Calculated properties

According to r²SCAN+rVV10, orthorhombic Sn<sub>4</sub>Ca<sub>4</sub>Ba<sub>3</sub> in Immm has a Wulff shape elongation of 1.03, a Wulff shape flatness of 1.069, a percentage of total facet area from the dominant form in the equilibrium morphology of 29 %, a weighted surface energy of the Wulff shape of 0.70 J/m², a formation energy ΔE<sub>f</sub> for a 5 nm crystallite of -0.613 eV/atom and a sphericity (Wulff construction) of 0.92.